Computed values

With r2SCAN+rVV10, we obtain for amorphous Si65N35 at 2.403 g/cm³ (remark: a learned potential made the glass; this method failed its lab check; its conductivities tend to be low) a κ$_{AF}$ at 100 K of 0.422 W/(m·K), a κ$_{AF}$ at 150 K of 0.606 W/(m·K), a κ$_{AF}$ at 200 K of 0.724 W/(m·K), a κ$_{AF}$ at 250 K of 0.800 W/(m·K), a κ$_{AF}$ at 400 K of 0.913 W/(m·K) and a κ$_{AF}$ at 500 K of 0.946 W/(m·K).